formula; symmetry; functional; remark; result
tetragonal Cu₂WS₄(001) on cubic NaCl(100); -; r2SCAN+rVV10 with HSE06 band edges; -; "valence band step from the substrate to the film 1.23 eV; conduction band step from the substrate to the film -3.16 eV"
orthorhombic TaV₂C; Cmcm; r2SCAN meta-GGA; -; computed band gap 0.00 eV
AlₓGa₁₋ₓSb (x = 0.125)/InₓAl₁₋ₓAs (x = 0.4375) heterostructure grown on AlAs₀.₅Sb₀.₅(110); -; HSE06 + SOC; -; "conduction band step from the first layer to the second layer -0.199 eV; valence band step from the second layer to the first layer 1.10 eV; computed E_g(first layer) 0.509 eV; computed E_g(second layer) 1.41 eV"
Fm-3m HfB12(100) on R-3c LaCuO3(11-20); -; r2SCAN+rVV10; -; "interface separation energy 3.89 J/m^2; d_min (film–substrate) 1.40 Å; ΔΦ (film relative to the substrate) -1.82 eV"
Zr₅Si₃ on top of GaP(100); -; r2SCAN with HSE06 band edges; "this method failed a lab check: a barrier's change between two contacts on one III–V crystal; this method failed a lab check: a barrier's change between two nitrides or other such compounds on Si or Ge"; "Schottky barrier Φ_n 1.12 eV; Schottky barrier Φ_p 1.12 eV"
R-3m SrNiF6(11-20) on R-3m NaYS2(0001); -; r2SCAN+rVV10 with HSE06 band edges; -; "valence band step from the substrate to the film -3.06 eV; conduction band step from the substrate to the film -2.41 eV"
Fm-3m VN(100) on Fdd2 Y3Ge5(001); -; r2SCAN+rVV10; -; "interface separation energy 1.49 J/m^2; d_min (film–substrate) 2.05 Å; ΔΦ (film relative to the substrate) -0.596 eV"
tetragonal TiAl(110) on top of bcc W(100), coincidence cell 3; -; r2SCAN+rVV10; -; "interface separation energy 4.70 J/m^2; d_min (film–substrate) 2.50 Å; ΔΦ (film relative to the substrate) -0.278 eV"
hexagonal V₂AlC(0001) on top of cubic Mo₃Si(100); -; r2SCAN+rVV10; -; "interface separation energy 5.20 J/m^2; d_min (film–substrate) 2.52 Å; ΔΦ (film relative to the substrate) 0.183 eV"
trigonal La₂O₃(0001) on top of rhombohedral CsICl₂(101̄1); -; r2SCAN+rVV10; -; "interface separation energy 0.540 J/m^2; d_min (film–substrate) 1.99 Å; interface dipole -1.53 eV"
MoSeTe/WSe₂ van der Waals heterostructure; -; HSE06 with r2SCAN's spin-orbit shift; -; "computed E_g(bottom layer) 1.72 eV; computed E_g(top layer) 1.59 eV"
Ni₃Si on top of Ge(100); -; r2SCAN with HSE06 band edges; -; "Schottky barrier Φ_n 0.625 eV; Schottky barrier Φ_p 0.0277 eV"
trigonal ZrSe₂(0001) on orthorhombic GeSe(100); -; r2SCAN+rVV10 with HSE06 band edges; -; "valence band step from the substrate to the film -0.674 eV; conduction band step from the substrate to the film -1.16 eV"
4H SiC(0001)A on trigonal CaMg₂N₂(0001); -; r2SCAN+rVV10 with HSE06 band edges; -; "valence band step from the substrate to the film 0.810 eV; conduction band step from the substrate to the film 0.645 eV"
Pnma Pt2Ge3(100) on Fm-3m Cu(110), fit 2; -; r2SCAN+rVV10; -; "interface separation energy 2.88 J/m^2; d_min (film–substrate) 2.33 Å; ΔΦ (film relative to the substrate) 0.102 eV"
AlₓGa₁₋ₓSb (x = 0.9375)/GaSb heterostructure grown on GaSb(001); -; HSE06 + SOC; -; "conduction band step from the first layer to the second layer -0.418 eV; valence band step from the second layer to the first layer -0.417 eV; computed E_g(first layer) 1.42 eV; computed E_g(second layer) 0.589 eV"
P-AuBr(001) on top of cubic BP(110); -; r2SCAN+rVV10; -; "interface separation energy 0.212 J/m^2; d_min (film–substrate) 3.34 Å; interface dipole -0.0538 eV"
hexagonal Re(0001) on top of orthorhombic Sr₃GeO(100); -; r2SCAN+rVV10; this method failed a lab check: work of separation; interface separation energy 1.61 J/m^2
orthorhombic WFeB(101) slab; Pnma; r2SCAN meta-GGA; -; surface energy 3.24 J/m^2
Al₂Be₂O₅ on top of GaN; -; r2SCAN with hybrid band edges; a learned potential made the glass; hole barrier height 1.73 eV
RhSi on BAs(001); -; r2SCAN with HSE06 band edges; "this method failed a lab check: a barrier's change between two contacts on one III–V crystal; this method failed a lab check: a barrier's change between two nitrides or other such compounds on Si or Ge"; "Schottky barrier Φ_n 1.45 eV; Schottky barrier Φ_p 0.310 eV"
trigonal SnS₂(0001) on triclinic Te₃SeO₈(001); -; r2SCAN+rVV10 with HSE06 band edges; -; "valence band step from the substrate to the film -0.474 eV; conduction band step from the substrate to the film -2.11 eV"
Pca21 HfO2(100) on Fm-3m MnS(100); -; r2SCAN+rVV10; -; "interface separation energy 1.61 J/m^2; d_min (film–substrate) 2.02 Å; interface dipole 0.544 eV"
Si₀.₇Sc₀.₃O₁.₁₃N₀.₄₈ on top of GaN; -; r2SCAN with hybrid band edges; a learned potential made the glass; hole barrier height 0.423 eV